Simulation summary

compound  functional  valence offset (film less substrate) [eV]  conduction offset (film less substrate) [eV]
I4/mmm Ba4As2O(001) on P63mc CdSe(11-20)  r2SCAN+rVV10 with HSE06 band edges  0.261  -0.0637
Pm-3m Ca3SnO(110) on Pm-3m CsCl(110)  r2SCAN+rVV10 with HSE06 band edges  5.99  -0.359
F-43m AlSb(110) on P63/m Ba4Ta2O9(0001)  r2SCAN+rVV10 with HSE06 band edges  2.08  -1.96
tetragonal InGaSb<sub>2</sub>(001) [zincblende (100)]/orthorhombic SiS<sub>2</sub>(010) heterojunction  r2SCAN+rVV10 with HSE06 band edges  2.77  -0.991
cubic ZnS(110)/fluorite CaF<sub>2</sub>(110) heterojunction  r2SCAN+rVV10 with HSE06 band edges  3.96  -2.13
Pnma Sb2Se3(100) on Fd-3m Si(100)  r2SCAN+rVV10 with HSE06 band edges  0.159  0.384
tetragonal Ba<sub>3</sub>TiS<sub>5</sub>(001)/orthorhombic PtGeSe(010) heterojunction  r2SCAN+rVV10 with HSE06 band edges  -0.0680  1.24
orthorhombic Rh<sub>2</sub>O<sub>3</sub>(100)/tetragonal Ba<sub>4</sub>As<sub>2</sub>O(001) heterojunction  r2SCAN+rVV10 with HSE06 band edges  -0.863  0.568